Simulation summary

optB88-vdW run on MoHf [No. 227] finished: volume = 18 Å³/atom
r2SCAN+rVV10 run on MgNi2Zn3 [P6/mmm] finished: theoretical VBM–CBM gap = 0.0 eV
DFT-PBEsol run on CuSrGe3 [No. 107] finished: formation energy from the elements = -0.4 eV atom⁻¹
r2SCAN0 run on ScSbO4 [Cmmm], -1% biaxial strain in the (010) plane finished: theoretical VBM–CBM gap = 4.8 eV